{"compound": "YSnSbO6", "space_group": "Pna21", "method": "HSE06", "calculated least direct gap [eV]": 4.34, "calculated band gap with spin-orbit coupling [eV]": 4.34, "density [g/cm³]": 6.40, "energy above competing phases [meV/atom]": 6}
{"compound": "NdBiO4", "space_group": "C2/c, No. 15", "method": "HSE06", "remark": "4f levels left out", "calculated least direct gap [eV]": 2.38}
{"compound": "Na2UTiO6", "space_group": "P21/c, No. 14", "method": "r2SCAN", "calculated least direct gap [eV]": 2.29}
{"compound": "LuWN3", "space_group": "Pna21, No. 33", "method": "HSE06", "calculated least direct gap [eV]": 2.22, "calculated band gap with spin-orbit coupling [eV]": 2.21}
{"compound": "ordered Sn0.5Si0.5F3", "space_group": "P1, No. 1", "method": "HSE06", "calculated least direct gap [eV]": 6.45, "calculated band gap with spin-orbit coupling [eV]": 6.26}
{"compound": "CdSiTeO6", "space_group": "P312", "method": "HSE06", "calculated least direct gap [eV]": 4.90, "density [g/cm³]": 5.89, "energy above competing phases [meV/atom]": 25}
{"compound": "CsBaAs", "space_group": "F-43m, No. 216", "method": "HSE06", "calculated least direct gap [eV]": 1.63}
{"compound": "CsPbSb", "space_group": "Imm2, No. 44", "method": "HSE06", "calculated least direct gap [eV]": 0.90}
{"compound": "Cs3TaTe4", "space_group": "I-43m, No. 217", "method": "r²SCAN+rVV10", "calculated least direct gap [eV]": 1.79}
{"compound": "SrCdAsH", "space_group": "P3m1, No. 156", "method": "HSE06", "calculated least direct gap [eV]": 1.89}
{"compound": "AlAsO4", "space_group": "I41md", "method": "r2SCAN", "calculated least direct gap [eV]": 1.67}
{"compound": "PbSnF6", "space_group": "R-3, No. 148", "method": "PBEsol", "calculated least direct gap [eV]": 5.21}
{"compound": "thallium oxychloride", "space_group": "Pmmn, No. 59", "method": "HSE06+D3", "calculated least direct gap [eV]": 2.35, "density [g/cm³]": 6.99, "energy above competing phases [meV/atom]": 50}
{"compound": "AuC4N3", "space_group": "P21/m", "method": "HSE06", "calculated least direct gap [eV]": 3.50}
{"compound": "Li3BiF6", "space_group": "Fm-3m", "method": "HSE06", "calculated least direct gap [eV]": 5.73, "density [g/cm³]": 5.70, "energy above competing phases [meV/atom]": 247}
{"compound": "CsZnGaSe3", "space_group": "Amm2", "method": "r2SCAN", "calculated least direct gap [eV]": 2.13}
{"compound": "Sr(PF6)Cl", "space_group": "P4/nmm, No. 129", "method": "HSE06", "calculated least direct gap [eV]": 7.47}
{"compound": "Rb2Pb2O3", "space_group": "I213, No. 199", "method": "HSE06", "calculated least direct gap [eV]": 2.57, "calculated band gap with spin-orbit coupling [eV]": 1.89}
{"compound": "Li2Mg2TeO6", "space_group": "C2/m, No. 12", "method": "HSE06", "calculated least direct gap [eV]": 5.51}
{"compound": "NaCoSe2", "space_group": "P-3m1", "method": "HSE06", "calculated least direct gap [eV]": 1.98}
{"compound": "huntite-type yttrium gallium borate", "space_group": "R32, No. 155", "method": "HSE06", "calculated least direct gap [eV]": 7.00}
{"compound": "ScSeCl", "space_group": "Pmmn, No. 59", "method": "HSE06", "calculated least direct gap [eV]": 2.39}
{"compound": "BaCa2F6", "space_group": "Immm", "method": "HSE06", "calculated least direct gap [eV]": 8.95, "density [g/cm³]": 3.91, "energy above competing phases [meV/atom]": 51}
{"compound": "Na7Co3Al4O14", "space_group": "C2/m", "method": "HSE06", "calculated least direct gap [eV]": 4.53}
{"compound": "Cs2ZnGeCl6", "space_group": "R3m, No. 160", "method": "r²SCAN+rVV10", "calculated least direct gap [eV]": 4.42}
{"compound": "Pb2HfTiO6", "space_group": "I4mm", "method": "HSE06", "calculated least direct gap [eV]": 3.90, "density [g/cm³]": 9.14, "energy above competing phases [meV/atom]": 40}
{"compound": "NaScSe2", "space_group": "P3m1, No. 156", "method": "HSE06", "calculated least direct gap [eV]": 3.16}
{"compound": "ordered Hf0.5Zr0.5Se0.5S2.5", "space_group": "Pm, No. 6", "method": "r²SCAN+rVV10", "calculated least direct gap [eV]": 1.15}
{"compound": "TlPt2Se3", "space_group": "R-3m", "method": "HSE06", "calculated least direct gap [eV]": 1.49}
{"compound": "CsTaWN4", "space_group": "P63", "method": "r2SCAN", "calculated least direct gap [eV]": 2.05}
{"compound": "Rb2Br3ClF2", "space_group": "P4mm, No. 99", "method": "HSE06", "calculated least direct gap [eV]": 3.05}
{"compound": "vacancy-ordered double perovskite rubidium hexabromostannate", "space_group": "Fm-3m, No. 225", "method": "HSE06", "calculated least direct gap [eV]": 2.23}